| crystal | space group | theory | relative energy E_rel (reference: Amm2 structure) [meV per atom] |
|---|---|---|---|
| tetragonal BaTiO₃ | #99 | RPA@r²SCAN | 4.07 |